DFT results

SrCa₂Te₃ [#164], (101̄0)-oriented surface, 11.8 Å thick layer by HSE06 hybrid DFT -> avg. NN distance rNN 3.042 Å, film thickness t from the outermost nuclear positions 10.59 Å, shortest nearest-neighbor distance 2.908 Å
TiSiSb [#129], (100)-oriented surface, 10.8 Å thick layer by r2SCAN meta-GGA -> avg. NN distance rNN 2.640 Å, film thickness t from the outermost nuclear positions 9.360 Å, shortest nearest-neighbor distance 2.461 Å